First-principles data

FeCo2Ni (P4/mmm)
functional: GGA-PBEsol
formation energy: -0.02 eV per atom

orthorhombic NbTa (Cmmm, #65)
functional: MACE-MPA-0 (machine-learned potential)
average volume per atom: 18.3 Å^3/atom

Cd6S3Se2Te (Cm), -0.5% uniaxial strain along [001]
functional: GGA-PBEsol
remark: doubtful: the differences between the cells may be largely numerical noise or rounding
electron effective mass m*: 0.08 m_0

tetragonal Ba2CaWO6 (barium calcium tungstate) (I4/m, #87), biaxially strained by -4.5% in the (110) plane
functional: r²SCAN
E_strained − E_unstrained: 60.30 meV/atom
⟨σ_∥⟩ (tension positive): -15.42 GPa

tetragonal CuO (copper(II) oxide) (P42/mmc, #131), uniaxial [110] strain of -1%
functional: AM05
N(E) within ~0.2 eV of E_F: 0.549 states/eV per atom
Fermi velocity averaged over the Fermi surface: 3.026 10⁵ m/s
E_strained − E_unstrained: 0.009 meV/atom
applied uniaxial stress (σ > 0 for tension): -0.070 GPa

hexagonal TiAl (titanium aluminide) (P-6m2, #187), biaxially strained by -1.6% in the (11-20) plane
functional: r²SCAN
average volume per atom: 16.4 Å^3/atom

InGaTe2, 2D sheet
functional: PBE+SOC
calculated minimum vertical band gap: 1.310 eV

monoclinic InBN2 (Cm, #8)
functional: rVV10
average volume per atom: 11.5 Å^3/atom

orthorhombic TaVS5 (Pmm2, #25), applied [100]–[010] shear of +1.5%
functional: PBE+D3(BJ)
calculated electronic band gap: 0.00 eV

tetragonal Mg3ZnO4 (P4/mmm, #123)
functional: GGA-PBEsol
lowest optical-branch frequency at the BZ center (negative for an imaginary mode): 146.2 1/cm
ε_∞ (isotropic average): 3.662
zero-frequency electronic refractive index (directional average): 1.914
birefringence n_∥ − n_⊥ relative to the optic axis: -0.026

hexagonal Mg2LaCu9 (P63/mmc, #194)
functional: r2SCAN+D3(BJ)
remark: doubtful: it includes the strain energy of another functional's geometry
formation energy: -0.13 eV per atom

KNbO3 (P4mm), +2% uniaxial strain along [100], other dimensions held
functional: PET-OMat-S (machine-learned potential)
E_strained − E_unstrained: 5.022 meV/atom
applied uniaxial stress (σ > 0 for tension): 5.773 GPa

orthorhombic Ni3Ag3Sn2 (Amm2, #38), biaxially strained by -2% in the (001) plane
functional: GGA-PBEsol
N(E) within ~0.2 eV of E_F: 0.576 states/eV per atom
E_strained − E_unstrained: 4.912 meV/atom
⟨σ_∥⟩ (tension positive): -2.439 GPa

orthorhombic Sr3HfZr2O9 (Cmmm, #65)
functional: GGA-PBEsol
ρ: 6.072 g/cm3
mean nearest-neighbour distance: 2.230 Å
unit-cell parameter a: 5.828 Å
b-axis lattice constant: 17.48 Å
lattice parameter c: 4.121 Å
mean distance between the Sr site and its first-shell neighbors: 2.913 Å

tetragonal BiMnO3 (bismuth manganite) (P4mm, #99)
functional: LDA
N(E) within ~0.2 eV of E_F: 0.155 states/eV per atom
electron spin polarization in an energy window around E_F: 81.99 %
largest local spin magnetic moment μ_spin: 3.817 μB
measured: BiMnO3 (monoclinic perovskite, C2): ordered moment = 3.2 μB (for Mn, 20 K, neutron powder diffraction)

monoclinic Sc4YN5 (C2/m, #12)
functional: HSE06
calculated minimum vertical band gap: 1.880 eV